With HSE06+D3(BJ), we obtain for an interstitial O atom close to the interface of amorphous HfO$_{2}$ with single-layer WS$_{2}$ (0.3 Å into the monolayer WS2 from interface 1, bonded to 3 Hf at charge +1, bonded to 3 Hf at charge -2) (remark: one site in one model; a metastable level; its depth differs with its charge; this method missed its lab check) a CTL (-1/-2) referenced to the VBM of single-layer WS$_{2}$ of 0.24 eV, a trap depth ε(-1/-2) below the monolayer WS$_{2}$ CBM of 1.83 eV, a (-1/-2) charge transition level above the VBM of amorphous HfO$_{2}$ of 1.51 eV and a CTL (-1/-2) depth below the a-HfO$_{2}$ CBM of 4.05 eV.